First-principles data

tetragonal tantala (I4̄, No. 82) by r2SCAN, of the electrons alone, at long wavelengths -> refractive index 2.149, birefringence 0.057 [measured: Ta2O5 (phase not stated): refractive index 2.24 (single crystal, at 514.5 nm)]
orthorhombic Al1 F6 Mg1 Rb1 (Imma, No. 74) by r2SCAN, of the electrons alone, at long wavelengths -> refractive index 1.385, birefringence 0.006
orthorhombic potassium rhodanide (Pmn2₁, No. 31) by r2SCAN, of the electrons alone, at long wavelengths -> refractive index 1.547, birefringence 0.198 [measured: KSCN (Pbcm): refractive index 1.66 (at 589 nm)]
monoclinic S6 Ti2 Zr1 (C2/m, No. 12) by r2SCAN, of the electrons alone, at long wavelengths -> refractive index 3.504, birefringence 1.323
rhombohedral F6 Lu1 Na3 (R3, No. 146) by r2SCAN, of the electrons alone, at long wavelengths -> refractive index 1.385, birefringence 0.005
SrSiF6 (Fm-3m) by r2SCAN, of the electrons alone, at long wavelengths -> refractive index 1.319, birefringence 0.000
Li2SrSiO4 (P3121) by r2SCAN, of the electrons alone, at long wavelengths -> refractive index 1.681, birefringence 0.005
monoclinic samarium tantalate (P2₁/c, No. 14) by r2SCAN, of the electrons alone, at long wavelengths -> refractive index 2.155, birefringence 0.052
tetragonal Cs1 N2 Nb1 (I4̄2d, No. 122) by r2SCAN, of the electrons alone, at long wavelengths -> refractive index 2.554, birefringence 0.002
rhombohedral As1 Te2 Tl1 (R3̄m, No. 166) by r2SCAN, of the electrons alone, at long wavelengths -> refractive index 5.570, birefringence 0.155
GeRuTe (P21/c) by r2SCAN, of the electrons alone, at long wavelengths -> refractive index 4.585, birefringence 0.752
frohbergite (iron ditelluride) by r2SCAN, of the electrons alone -> refractive index 4.475, birefringence 0.598